Calculated properties

a-InGaZnO (In:Ga:Zn = 2:1:3), In atom (with a share of the trapped electrons; neighbours O at 2.13, 2.14 and 2.25 Å; nearest metal In at 2.82 Å; 4.56 Å from the defect) at interstitial H (charge -1; as a hydroxyl; nearest metals Zn at 2.4 Å, Ga at 2.5 Å, In at 2.7 Å, In at 2.7 Å and In at 2.7 Å); HSE06 ΔSCF on r2SCAN geometries (remark: not checked against measurements; a learned potential made the glass; metals trap two of the electrons, and in HSE06 such forms are almost never as stable as charge +1; includes a lasting rearrangement of the glass; without the cell's charged background, about 0.2 eV higher per unit of positive charge); In 3d XPS binding energy shift vs. the mean over In atoms in the defect-free film 0.18 eV
the gas-phase dissociative ionization e⁻ + ReO3Cl → ReO2Cl⁺ + O + 2 e⁻; PBE0-D3(BJ)//ωB97X-D3(BJ) (remark: not checked against measurements); 0 K thermochemical threshold energy 15.64 eV
bare W(110) surface, HfCl4 adsorbed on a full inhibitor layer of butyltrihydroxysilane (bound by Si(nBu)(OH)3 → SiC4H11O3* + ½ H2; 5.4 per nm²), 1.48 nm² periodic slab model; r2SCAN+rVV10; minimum Hf(molecule)–H(inhibitor) distance 2.74 Å; height of the precursor's Hf relative to the undisturbed layer's topmost non-H atom 2.1 Å; net QTAIM (Bader) charge of the adsorbed species -0.07 e
the reaction MoO(OH)Cl2* → MoO2Cl2* + H* on Mo(321); optB88-vdW//rev-vdW-DF2 (remark: the same calculation in rev-vdW-DF2 missed its lab check); activation barrier relative to the adsorbed reactant 0.82 eV
surface reaction CH3CHCH2_ads → CH2CHCH2_ads + H_ads on single-crystal Ru(0001); rev-vdW-DF2; breaking C-H bond distance at the TS 1.45 Å; magnitude of the TS imaginary frequency with the slab atoms held fixed 820 1/cm; Q_ads^TS (Bader, net) -0.25 e; ΔZPE‡ (forward) -0.11 eV
wet-etch step in which aqueous NH2O⁻ breaks the Si-O bond of the SiO2 cluster model Si(OSiH3)2F-OSiH3, associative pathway, 3 additional explicit waters, etchant concentration 1 mol/L; LC-ωPBE-D3(BJ)/SMD//B3LYP-D4 (remark: this method missed its lab check; the change with temperature is unreliable); base-10 logarithm of the per-bond Eyring rate in s⁻¹ at 80 °C and an etchant concentration of 1 mol L⁻¹ 4.2
the aqueous cleavage of the Si-N bond of Si(NH2)3-NHSiH3 (a cluster model of silicon nitride) by water (helped by F⁻), 3 further explicit waters, etchant at 1 mol/L, associative path; PBE0-D3(BJ)/SMD//B3LYP-D4 (remark: this method missed its lab check; the change with temperature is unreliable; ωB97M-V's Si-N barriers are far below those from measured etch rates); base-10 logarithm of the per-bond Eyring rate in s⁻¹ at 80 °C and an etchant concentration of 1 mol L⁻¹ -0.3
amorphous In-Ga-Zn oxide (In:Ga:Zn = 2:2:1), O atom (bonded to 1 In, 1 Ga and 1 Zn at 1.80 to 2.13 Å), defect-free, quenched sample 6; DFT-r2SCAN (remark: such values missed their lab check; a learned potential made the glass); ¹⁷O quadrupole coupling constant (C_Q) 5.06 MHz; quadrupolar asymmetry parameter ηQ 0.28
amorphous-phase Ga2O3, H atom (neighbours Ga at 1.55 Å (which has 4 O); nearest O at 2.61 and 2.65 Å) at an O vacancy holding one H (charge 0; as H on metal; the missing O was bonded to 3 Ga; nearest metals Ga at 1.7 Å, Ga at 1.9 Å, Ga at 2.5 Å, Ga at 3.3 Å and Ga at 3.3 Å); LAK on r2SCAN geometries (remark: not checked against measurements; a learned potential made the glass; this form is never the stable one in HSE06); A_iso(¹H) 115 MHz; A_min(¹H) (hyperfine principal value of smallest magnitude) 109 MHz; middle eigenvalue of the ¹H hyperfine matrix (ordered by magnitude) 111 MHz; ¹H A-tensor principal value (largest by absolute value) 126 MHz
a-HfO2 with an OH site density of 6.7 sites/nm², reaction [C4H9O3P]H* + Ru(EtCp)2 → [C4H9O3P]Ru(EtCp)* + EtCpH (Ru(EtCp)2 = bis(ethylcyclopentadienyl)ruthenium) at a full inhibitor layer of butylphosphonic acid (bound by BuPO3H2 + OH* → PC4H10O3* + H2O; 3.3 per nm²), less one molecule per cell,, 1.19 nm² periodic slab model; r2SCAN+rVV10 (remark: not checked against measurements; from a constrained structure, not a true saddle; one patch of a glass that a learned potential made); apparent barrier (transition state vs. separated reactants) 1.48 eV; activation barrier relative to the adsorbed state 2.78 eV
monoclinic Hf0.5Zr0.5O2, space group P21/c, anion-doped with nitrogen (3.12% of anion sites) and containing 1.56% compensating oxygen vacancies, zero pressure, one Hf16Zr16O61N2 SQS; DFT (LDA); tr(ε^S)/3 (static, relative) 18.4; smallest principal static relative permittivity, strain-clamped 15.5; middle principal static relative permittivity at fixed strain 19.2; maximum principal value of the clamped static dielectric tensor (constant strain) 20.5
reaction Ir(EtCp)(chd)* → Ir(cyclo[C(CHCH3)CHCHCHCH])(chd)* + H* on Ir(211), chd: 1,3-cyclohexadiene; harmonic transition-state theory on rev-vdW-DF2 (remark: this method missed its lab check on barriers; the saddle is mainly another motion than the bond's breaking); log10 kf(200 °C) in s⁻¹ 9.4; log10 kf(300 °C) in s⁻¹ 9.9; log10 kf(400 °C) in s⁻¹ 10.2; log10 of the reverse rate coefficient in s⁻¹ per surface site at 300 °C, for unit coverages of the reacting species -1.4; log10 of the reactive sticking coefficient at 300 °C 0.0